Computed values

With r²SCAN, we obtain for orthorhombic BaSr2O3 (space group Immm) (element: O) a formation energy of a surface O vacancy of 5.59 eV.

With r2SCAN+U, we obtain for orthorhombic Fe2W2MoO12 (space group Pbcn) (element: O, face: (0 1 0)) a formation energy of a surface O vacancy of 2.99 eV.

With r²SCAN, we obtain for NiHf11O24 (space group P-1) (element: O) a formation energy of a surface O vacancy of -0.28 eV.

With r²SCAN, we obtain for monoclinic CoSc9Ga2Ta3Nb9O48 (space group P2) a formation energy of a surface O vacancy of 2.82 eV.

Calculations on orthorhombic CuVO4 (space group Imma) (element: O) with r2SCAN+U yield a formation energy of a surface O vacancy of 0.29 eV.

With r²SCAN, we obtain for La2CoVO6 (space group P21/c) (element: O) a formation energy of a surface O vacancy of 3.64 eV.

Calculations on monoclinic MoSb2O8 (space group P2_1) (element: O) with r²SCAN yield a formation energy of a surface O vacancy of 1.16 eV.

With r2SCAN+U, we obtain for hexagonal PbV2O7 (space group P6_3/m) (element: O) a formation energy of a surface O vacancy of 1.52 eV.

With r²SCAN, we obtain for monoclinic Li2Ni3O6 (space group C2/m) (element: O) a formation energy of a surface O vacancy of 1.78 eV.

With r²SCAN, we obtain for orthorhombic NaBiO3 (space group Pnma) (element: O) a formation energy of a surface O vacancy of -0.72 eV.

Calculations on ramsdellite MnO2 (element: O) with r2SCAN+U yield a formation energy of a surface O vacancy of 1.30 eV.

Calculations on Cs2NiW3O12 (space group R32) (element: O) with r²SCAN yield a formation energy of a surface O vacancy of -0.10 eV.

Calculations on orthorhombic Ca2FeAlO5 (space group Pmc2_1) (element: O) with r2SCAN+U yield a formation energy of a surface O vacancy of 2.98 eV.

With r²SCAN, we obtain for triclinic K8Sr8BiV7O32 (space group P1) (element: O) a formation energy of a surface O vacancy of -0.01 eV.

Calculations on monoclinic Mg2NiO3 (space group C2/m) with r2SCAN+U yield a formation energy of a surface O vacancy of 5.84 eV.

Calculations on rhombohedral Rb2PbW3O12 (space group R32) (element: O) with r²SCAN yield a formation energy of a surface O vacancy of -0.38 eV.